{"formula": "α-cristobalite SiO2(101) slab bearing 4.9 single silanols (≡Si-OH) per square nanometer of surface", "case": "band of the bend of OH bonded to Si (mixed with the Si-O stretch of OH bonded to Si; 2 modes per cell) at the reacting site after the step O-MoCl4* + H2O → O-MoCl3(OH)* + HCl (earlier: MoCl5 binds at O-H and loses Cl as HCl), slab model with a cell area of 1.6 nm²", "xc": "PBEsol", "remark": "such values missed their lab check in r2SCAN+rVV10; the product may have lower forms", "ω_harm (intensity-weighted mean) [cm⁻¹]": 1000}